DFT results

| formula | space group | case | functional | remark | result |
|---|---|---|---|---|---|
| triclinic selenium monosulfide (SeS) | #1 | Cl_Se defect (site 1 of 3), sublattice concentration 1/12 | DFT (LDA) | - | net spin moment of the cell 1 μB; largest spin moment on one atom 0.545 μB |
| rock-salt SrO | Fm-3m | Lu substituting for Sr, 1 in 16 | DFT-PBEsol | doubtful: the moment doesn't fit the electron count, so bands are partly filled on this k-mesh | net spin moment of the cell 0.777 μB; largest spin moment on one atom 0.028 μB |
| monoclinic wolframite scandium niobate | - | Pb_Nb defect, sublattice concentration 1/4 | DFT-r2SCAN | - | net spin moment of the cell 1 μB; largest spin moment on one atom 0.152 μB |
| trigonal Al2In4P3As3 | #156 | P_Al[0] defect (site 1 of 2), 48 atoms per supercell | DFT (LDA) | doubtful | net spin moment of the cell 0.001 μB |